Computed values

crystal & case & method & result \\
\hline
isolated neutral Mg–Ca atom pair & lowest-energy electronic state found & scalar-relativistic r2SCAN & relative energy E_rel of the second-lowest vs. the lowest electronic configuration found at 0.8 Å 0.70 eV; relative energy E_rel of the second-lowest vs. the lowest electronic configuration found at 0.9 Å 0.64 eV; relative energy E_rel of the second-lowest vs. the lowest electronic configuration found at 1 Å 0.12 eV; relative energy E_rel of the second-lowest vs. the lowest electronic configuration found at 1.1 Å 0.04 eV; relative energy E_rel of the second-lowest vs. the lowest electronic configuration found at 1.2 Å 0.36 eV; relative energy E_rel of the second-lowest vs. the lowest electronic configuration found at 1.3 Å 0.71 eV \\
isolated neutral Cl–Pd atom pair & lowest-energy electronic state found & scalar-relativistic r2SCAN & relative energy E_rel of the second-lowest vs. the lowest electronic configuration found at 1.4 Å 0.51 eV; relative energy E_rel of the second-lowest vs. the lowest electronic configuration found at 1.5 Å 0.42 eV; relative energy E_rel of the second-lowest vs. the lowest electronic configuration found at 1.6 Å 0.27 eV; relative energy E_rel of the second-lowest vs. the lowest electronic configuration found at 1.8 Å 0.01 eV; relative energy E_rel of the second-lowest vs. the lowest electronic configuration found at 2 Å 0.17 eV \\
isolated neutral O–V atom pair & lowest-energy electronic state found & scalar-relativistic r2SCAN & relative energy E_rel of the second-lowest vs. the lowest electronic configuration found at 0.2 Å 0.83 eV; relative energy E_rel of the second-lowest vs. the lowest electronic configuration found at 0.25 Å 0.98 eV; relative energy E_rel of the second-lowest vs. the lowest electronic configuration found at 0.5 Å 0.99 eV; relative energy E_rel of the second-lowest vs. the lowest electronic configuration found at 0.6 Å 0.06 eV; relative energy E_rel of the second-lowest vs. the lowest electronic configuration found at 0.7 Å 0.70 eV; relative energy E_rel of the second-lowest vs. the lowest electronic configuration found at 0.8 Å 0.95 eV \\
isolated neutral He–Ba atom pair & lowest-energy electronic state found & scalar-relativistic r2SCAN & relative energy E_rel of the second-lowest vs. the lowest electronic configuration found at 2.4 Å 0.28 eV; relative energy E_rel of the second-lowest vs. the lowest electronic configuration found at 2.6 Å 0.30 eV; relative energy E_rel of the second-lowest vs. the lowest electronic configuration found at 2.8 Å 0.33 eV; relative energy E_rel of the second-lowest vs. the lowest electronic configuration found at 3 Å 0.35 eV; relative energy E_rel of the second-lowest vs. the lowest electronic configuration found at 3.25 Å 0.39 eV; relative energy E_rel of the second-lowest vs. the lowest electronic configuration found at 3.5 Å 0.42 eV \\
isolated neutral Be–Mo atom pair & lowest-energy electronic state found & scalar-relativistic r2SCAN & relative energy E_rel of the second-lowest vs. the lowest electronic configuration found at 0.4 Å 0.85 eV; relative energy E_rel of the second-lowest vs. the lowest electronic configuration found at 0.45 Å 0.94 eV; relative energy E_rel of the second-lowest vs. the lowest electronic configuration found at 0.5 Å 0.90 eV; relative energy E_rel of the second-lowest vs. the lowest electronic configuration found at 0.6 Å 0.86 eV; relative energy E_rel of the second-lowest vs. the lowest electronic configuration found at 0.7 Å 0.83 eV; relative energy E_rel of the second-lowest vs. the lowest electronic configuration found at 0.8 Å 0.83 eV \\
an isolated pair of neutral Rh and Tl atoms & lowest electronic state found & scalar-relativistic r2SCAN & relative energy E_rel of the second-lowest vs. the lowest electronic configuration found at 0.4 Å 0.27 eV; relative energy E_rel of the second-lowest vs. the lowest electronic configuration found at 0.45 Å 0.06 eV; relative energy E_rel of the second-lowest vs. the lowest electronic configuration found at 0.5 Å 0.77 eV; relative energy E_rel of the second-lowest vs. the lowest electronic configuration found at 1 Å 0.11 eV; relative energy E_rel of the second-lowest vs. the lowest electronic configuration found at 1.1 Å 0.11 eV; relative energy E_rel of the second-lowest vs. the lowest electronic configuration found at 1.2 Å 0.41 eV \\
isolated neutral C–W atom pair & lowest-energy electronic state found & scalar-relativistic r2SCAN & relative energy E_rel of the second-lowest vs. the lowest electronic configuration found at 1.2 Å 0.01 eV; relative energy E_rel of the second-lowest vs. the lowest electronic configuration found at 1.3 Å 0.34 eV; relative energy E_rel of the second-lowest vs. the lowest electronic configuration found at 1.4 Å 0.31 eV; relative energy E_rel of the second-lowest vs. the lowest electronic configuration found at 1.5 Å 0.27 eV \\
an isolated pair of neutral Sr and Cs atoms & lowest electronic state found & scalar-relativistic r2SCAN & relative energy E_rel of the second-lowest vs. the lowest electronic configuration found at 1.2 Å 0.06 eV; relative energy E_rel of the second-lowest vs. the lowest electronic configuration found at 1.3 Å 0.17 eV; relative energy E_rel of the second-lowest vs. the lowest electronic configuration found at 1.4 Å 0.74 eV; relative energy E_rel of the second-lowest vs. the lowest electronic configuration found at 1.5 Å 0.19 eV; relative energy E_rel of the second-lowest vs. the lowest electronic configuration found at 1.6 Å 0.31 eV; relative energy E_rel of the second-lowest vs. the lowest electronic configuration found at 1.8 Å 0.18 eV \\
isolated neutral Ar–Se atom pair & lowest-energy electronic state found & scalar-relativistic r2SCAN & relative energy E_rel of the second-lowest vs. the lowest electronic configuration found at 0.8 Å 0.24 eV; relative energy E_rel of the second-lowest vs. the lowest electronic configuration found at 2.2 Å 0.48 eV; relative energy E_rel of the second-lowest vs. the lowest electronic configuration found at 2.4 Å 0.34 eV; relative energy E_rel of the second-lowest vs. the lowest electronic configuration found at 2.6 Å 0.78 eV; relative energy E_rel of the second-lowest vs. the lowest electronic configuration found at 2.8 Å 0.46 eV; relative energy E_rel of the second-lowest vs. the lowest electronic configuration found at 3 Å 0.27 eV \\
isolated neutral Kr–Rh atom pair & lowest-energy electronic state found & scalar-relativistic r2SCAN & relative energy E_rel of the second-lowest vs. the lowest electronic configuration found at 1.5 Å 0.67 eV; relative energy E_rel of the second-lowest vs. the lowest electronic configuration found at 1.6 Å 0.34 eV; relative energy E_rel of the second-lowest vs. the lowest electronic configuration found at 1.8 Å 0.19 eV; relative energy E_rel of the second-lowest vs. the lowest electronic configuration found at 2 Å 0.36 eV; relative energy E_rel of the second-lowest vs. the lowest electronic configuration found at 2.2 Å 0.33 eV; relative energy E_rel of the second-lowest vs. the lowest electronic configuration found at 2.6 Å 0.04 eV \\
isolated neutral Cs–Os atom pair & lowest-energy electronic state found & scalar-relativistic r2SCAN & relative energy E_rel of the second-lowest vs. the lowest electronic configuration found at 2.4 Å 0.21 eV; relative energy E_rel of the second-lowest vs. the lowest electronic configuration found at 2.6 Å 0.22 eV \\
isolated neutral Co–Bi atom pair & lowest-energy electronic state found & scalar-relativistic r2SCAN & relative energy E_rel of the second-lowest vs. the lowest electronic configuration found at 1.5 Å 0.04 eV; relative energy E_rel of the second-lowest vs. the lowest electronic configuration found at 1.6 Å 0.05 eV; relative energy E_rel of the second-lowest vs. the lowest electronic configuration found at 1.8 Å 0.39 eV; relative energy E_rel of the second-lowest vs. the lowest electronic configuration found at 2 Å 0.16 eV; relative energy E_rel of the second-lowest vs. the lowest electronic configuration found at 2.2 Å 0.01 eV \\
isolated neutral Ca–Rh atom pair & lowest-energy electronic state found & scalar-relativistic r2SCAN & relative energy E_rel of the second-lowest vs. the lowest electronic configuration found at 0.25 Å 0.54 eV; relative energy E_rel of the second-lowest vs. the lowest electronic configuration found at 0.3 Å 0.17 eV; relative energy E_rel of the second-lowest vs. the lowest electronic configuration found at 0.35 Å 0.37 eV; relative energy E_rel of the second-lowest vs. the lowest electronic configuration found at 0.4 Å 0.71 eV; relative energy E_rel of the second-lowest vs. the lowest electronic configuration found at 0.5 Å 0.05 eV; relative energy E_rel of the second-lowest vs. the lowest electronic configuration found at 0.6 Å 0.79 eV \\
isolated neutral B–Ba atom pair & lowest-energy electronic state found & scalar-relativistic r2SCAN & relative energy E_rel of the second-lowest vs. the lowest electronic configuration found at 1.4 Å 0.14 eV; relative energy E_rel of the second-lowest vs. the lowest electronic configuration found at 1.5 Å 0.49 eV; relative energy E_rel of the second-lowest vs. the lowest electronic configuration found at 1.6 Å 0.76 eV; relative energy E_rel of the second-lowest vs. the lowest electronic configuration found at 1.8 Å 0.30 eV; relative energy E_rel of the second-lowest vs. the lowest electronic configuration found at 2 Å 0.12 eV; relative energy E_rel of the second-lowest vs. the lowest electronic configuration found at 2.2 Å 0.55 eV \\
isolated neutral Ru–Lu atom pair & lowest-energy electronic state found & scalar-relativistic r2SCAN & relative energy E_rel of the second-lowest vs. the lowest electronic configuration found at 0.8 Å 0.76 eV; relative energy E_rel of the second-lowest vs. the lowest electronic configuration found at 0.9 Å 0.99 eV; relative energy E_rel of the second-lowest vs. the lowest electronic configuration found at 1.8 Å 0.37 eV; relative energy E_rel of the second-lowest vs. the lowest electronic configuration found at 2 Å 0.83 eV \\
isolated neutral H–V atom pair & lowest-energy electronic state found & scalar-relativistic r2SCAN & relative energy E_rel of the second-lowest vs. the lowest electronic configuration found at 0.15 Å 0.75 eV; relative energy E_rel of the second-lowest vs. the lowest electronic configuration found at 0.45 Å 0.94 eV; relative energy E_rel of the second-lowest vs. the lowest electronic configuration found at 0.5 Å 0.84 eV; relative energy E_rel of the second-lowest vs. the lowest electronic configuration found at 0.6 Å 0.74 eV; relative energy E_rel of the second-lowest vs. the lowest electronic configuration found at 0.7 Å 0.83 eV; relative energy E_rel of the second-lowest vs. the lowest electronic configuration found at 0.9 Å 0.88 eV \\
isolated neutral Br–Tl atom pair & lowest-energy electronic state found & scalar-relativistic r2SCAN & relative energy E_rel of the second-lowest vs. the lowest electronic configuration found at 0.35 Å 0.59 eV; relative energy E_rel of the second-lowest vs. the lowest electronic configuration found at 0.4 Å 0.94 eV; relative energy E_rel of the second-lowest vs. the lowest electronic configuration found at 0.45 Å 0.04 eV; relative energy E_rel of the second-lowest vs. the lowest electronic configuration found at 0.5 Å 0.12 eV; relative energy E_rel of the second-lowest vs. the lowest electronic configuration found at 0.6 Å 0.18 eV; relative energy E_rel of the second-lowest vs. the lowest electronic configuration found at 0.7 Å 0.01 eV \\
an isolated pair of neutral N and Co atoms & lowest electronic state found & scalar-relativistic r2SCAN & relative energy E_rel of the second-lowest vs. the lowest electronic configuration found at 1.1 Å 0.01 eV; relative energy E_rel of the second-lowest vs. the lowest electronic configuration found at 1.2 Å 0.01 eV; relative energy E_rel of the second-lowest vs. the lowest electronic configuration found at 1.3 Å 0.03 eV; relative energy E_rel of the second-lowest vs. the lowest electronic configuration found at 1.4 Å 0.32 eV \\
an isolated pair of neutral B and Cu atoms & lowest electronic state found & scalar-relativistic r2SCAN & relative energy E_rel of the second-lowest vs. the lowest electronic configuration found at 1.2 Å 0.33 eV; relative energy E_rel of the second-lowest vs. the lowest electronic configuration found at 1.3 Å 0.17 eV; relative energy E_rel of the second-lowest vs. the lowest electronic configuration found at 1.4 Å 0.02 eV; relative energy E_rel of the second-lowest vs. the lowest electronic configuration found at 1.5 Å 0.12 eV; relative energy E_rel of the second-lowest vs. the lowest electronic configuration found at 1.6 Å 0.24 eV \\
isolated neutral Na–Bi atom pair & lowest-energy electronic state found & scalar-relativistic r2SCAN & relative energy E_rel of the second-lowest vs. the lowest electronic configuration found at 1.4 Å 0.17 eV; relative energy E_rel of the second-lowest vs. the lowest electronic configuration found at 1.5 Å 0.06 eV; relative energy E_rel of the second-lowest vs. the lowest electronic configuration found at 1.6 Å 0.09 eV; relative energy E_rel of the second-lowest vs. the lowest electronic configuration found at 1.8 Å 0.50 eV; relative energy E_rel of the second-lowest vs. the lowest electronic configuration found at 2 Å 0.12 eV; relative energy E_rel of the second-lowest vs. the lowest electronic configuration found at 2.2 Å 0.20 eV \\
an isolated pair of neutral Ti and Cs atoms & lowest electronic state found & scalar-relativistic r2SCAN & relative energy E_rel of the second-lowest vs. the lowest electronic configuration found at 1.5 Å 0.04 eV; relative energy E_rel of the second-lowest vs. the lowest electronic configuration found at 1.6 Å 0.24 eV; relative energy E_rel of the second-lowest vs. the lowest electronic configuration found at 1.8 Å 0.43 eV; relative energy E_rel of the second-lowest vs. the lowest electronic configuration found at 2 Å 0.43 eV; relative energy E_rel of the second-lowest vs. the lowest electronic configuration found at 2.2 Å 0.20 eV; relative energy E_rel of the second-lowest vs. the lowest electronic configuration found at 2.4 Å 0.11 eV \\
isolated neutral K–Y atom pair & lowest-energy electronic state found & scalar-relativistic r2SCAN & relative energy E_rel of the second-lowest vs. the lowest electronic configuration found at 2 Å 0.35 eV; relative energy E_rel of the second-lowest vs. the lowest electronic configuration found at 2.2 Å 0.51 eV; relative energy E_rel of the second-lowest vs. the lowest electronic configuration found at 2.4 Å 0.57 eV; relative energy E_rel of the second-lowest vs. the lowest electronic configuration found at 2.6 Å 0.53 eV; relative energy E_rel of the second-lowest vs. the lowest electronic configuration found at 2.8 Å 0.45 eV; relative energy E_rel of the second-lowest vs. the lowest electronic configuration found at 3 Å 0.34 eV \\
isolated neutral Rb–In atom pair & lowest-energy electronic state found & scalar-relativistic r2SCAN & relative energy E_rel of the second-lowest vs. the lowest electronic configuration found at 0.3 Å 0.82 eV; relative energy E_rel of the second-lowest vs. the lowest electronic configuration found at 0.35 Å 0.44 eV; relative energy E_rel of the second-lowest vs. the lowest electronic configuration found at 0.4 Å 0.32 eV; relative energy E_rel of the second-lowest vs. the lowest electronic configuration found at 0.45 Å 0.04 eV; relative energy E_rel of the second-lowest vs. the lowest electronic configuration found at 0.5 Å 0.20 eV; relative energy E_rel of the second-lowest vs. the lowest electronic configuration found at 0.6 Å 0.39 eV \\
an isolated pair of neutral P and Re atoms & lowest electronic state found & scalar-relativistic r2SCAN & relative energy E_rel of the second-lowest vs. the lowest electronic configuration found at 0.9 Å 0.53 eV; relative energy E_rel of the second-lowest vs. the lowest electronic configuration found at 1.2 Å 0.36 eV; relative energy E_rel of the second-lowest vs. the lowest electronic configuration found at 1.3 Å 0.43 eV; relative energy E_rel of the second-lowest vs. the lowest electronic configuration found at 1.4 Å 0.38 eV; relative energy E_rel of the second-lowest vs. the lowest electronic configuration found at 1.5 Å 0.64 eV; relative energy E_rel of the second-lowest vs. the lowest electronic configuration found at 1.6 Å 0.74 eV \\